{"compound": "BaSnNb2O8", "space_group": "P-1", "system": "neutral O vacancy (site 1 of 3), 36-atom cell", "method": "r2SCAN+D3(BJ)", "calculated widest DOS gap near the Fermi level EF [eV]": 3.127, "calculated E_LUMO − E_HOMO [eV]": 3.127}
{"compound": "Zr2CaTeO8", "space_group": "#65", "system": "yttrium on the calcium site (Y(Ca)), 1-in-4 replacement", "method": "DFT-HSE06", "calculated widest DOS gap near the Fermi level EF [eV]": 3.176, "calculated E_LUMO − E_HOMO [eV]": 0.000}